First-principles data

1. monoclinic FrY(CO₃)₂ in No. 15: r2SCAN shifted to the HSE06 gap refractive index at long wavelengths 1.69, electronic permittivity 2.86, refractive index at 589 nm 1.71, birefringence at long wavelengths 0.082, birefringence at 589 nm 0.086, Abbe number 60